gaseous RhCp(NCMe), name: (acetonitrile)(cyclopentadienyl)rhodium | ωB97M-V without VV10//ωB97X-D3(BJ) (remark: not checked against measurements) | mean static electronic polarizability volume α′ 19.6 Å³
gaseous AlH2Br, name: bromodihydridoaluminium | ωB97M-V without VV10//ωB97X-D3(BJ) (remark: not checked against measurements) | mean static electronic polarizability volume α′ 7.46 Å³
gaseous Ru(acac)(cod), name: (acetylacetonato)(1,5-cyclooctadiene)ruthenium | ωB97M-V without VV10//ωB97X-D3(BJ) (remark: not checked against measurements) | mean static electronic polarizability volume α′ 29.2 Å³
gaseous HfCl2, name: hafnium dichloride | ωB97M-V without VV10//ωB97X-D3(BJ) (remark: not checked against measurements) | mean static electronic polarizability volume α′ 12.6 Å³
gaseous Rh(CO), name: carbonylrhodium | ωB97M-V without VV10//ωB97X-D3(BJ) (remark: not checked against measurements) | mean static electronic polarizability volume α′ 7.67 Å³
gaseous Ta(OMe)5, name: pentamethoxotantalum | ωB97M-V without VV10//ωB97X-D3(BJ) (remark: not checked against measurements) | mean static electronic polarizability volume α′ 19.7 Å³
gaseous Si(OMe)2, name: dimethoxosilicon | ωB97M-V without VV10//ωB97X-D3(BJ) (remark: not checked against measurements) | mean static electronic polarizability volume α′ 9.55 Å³
gaseous SnH3(NHMe), name: trihydrido(methylamido)tin | ωB97M-V without VV10//ωB97X-D3(BJ) (remark: not checked against measurements) | mean static electronic polarizability volume α′ 9.45 Å³